Calculated properties

| Compound | Space group | Case | Theory | H binding energy (one added atom) [eV] | Volume change on inserting one H atom [Å³] | Total magnetic moment of the cell with one extra H atom relative to the pristine cell [Bohr magnetons] |
|---|---|---|---|---|---|---|
| Ni2Cu3Al6 | P-3m1 | interstitial H | r2SCAN meta-GGA | -0.83 | 2.0 | 0.00 |